the reaction CH3CH2OH* → CH3CH2O* + H* on Mo(110) precovered with 1.7 PhEt per nm² (1.75 nm² cell, PhEt: ethylbenzene) was studied in harmonic transition-state theory on r2SCAN+rVV10//rev-vdW-DF2 (remark: the same calculation in rev-vdW-DF2 missed its lab check on clean surfaces' barriers; the search may have missed a lower arrangement of the layer; any barrier to entering the layer is left out), where its log10 of the reaction probability per collision from the gas (300 °C, if the layer doesn't block it) equals 0.0. Within harmonic transition-state theory on optB88-vdW//rev-vdW-DF2, the reaction Rh(MeCp)(chd)* → Rh(MeCp)* + chd* on Rh(111) precovered with 10.2 H per nm² (1.57 nm² cell, chd: 1,3-cyclohexadiene) (remark: the same calculation in rev-vdW-DF2 missed its lab check on clean surfaces' barriers; any barrier to entering the layer is left out; the saddle is mainly another motion than the bond's breaking; may be too fast, as any rise to the separated fragments isn't counted) is found to have a log10 of the reaction probability per collision from the gas (300 °C, if the layer doesn't block it) of -4.7. Within harmonic transition-state theory on r2SCAN+rVV10//rev-vdW-DF2, the reaction Ru(PhEt)(chd)* → Ru(PhEt)* + chd* on Ru(10-15) precovered with 11.8 H per nm² (1.69 nm² cell, PhEt: ethylbenzene, chd: 1,3-cyclohexadiene) (remark: the same calculation in rev-vdW-DF2 missed its lab check on clean surfaces' barriers; the barrier may be far too high, as the top wasn't joined to the reactant; any barrier to entering the layer is left out; no saddle, as the path falls straight to the products; may be too fast, as any rise to the separated fragments isn't counted) is found to have a log10 of the reaction probability per collision from the gas (300 °C, if the layer doesn't block it) of 0.0. CH<sub>3</sub>CH(CH<sub>3</sub>)OH* → CH<sub>3</sub>CH(CH<sub>3</sub>)O* + H* on Ir(111) precovered with 1.9 hfac nm⁻² (1.61 nm² cell, hfac: hexafluoroacetylacetonate) was studied in harmonic transition-state theory on r2SCAN+rVV10//rev-vdW-DF2 (remark: the same calculation in rev-vdW-DF2 missed its lab check on clean surfaces' barriers; any barrier to entering the layer is left out; may be too fast, as any rise to the separated fragments isn't counted), where its log10 of the reaction probability per collision from the gas (300 °C, if the layer doesn't block it) equals -0.6. the bond scission step SiH<sub>2</sub>I<sub>2</sub>* → SiHI<sub>2</sub>* + H* on the Ni/Si-terminated (111) facet of NiSi at an initial coverage of 6.9 Cl* per nm² (supercell area of 1.16 nm²) was studied in harmonic transition-state theory on optB88-vdW//rev-vdW-DF2 (remark: the same calculation in rev-vdW-DF2 missed its lab check on clean surfaces' barriers), where its log10 of the reaction probability per collision from the gas (300 °C, if the layer doesn't block it) equals -7.6. the reaction SiH3Cl* → SiH2Cl* + H* on Si-terminated MnP-type RhSi(011) (axes b < a < c) precovered with 4.4 PF3 per nm² (supercell area of 1.58 nm²) was studied in harmonic transition-state theory on RPBE//rev-vdW-DF2 (remark: any barrier to entering the layer is left out), where its log10 of the reaction probability per collision from the gas (300 °C, if the layer doesn't block it) equals -13.5.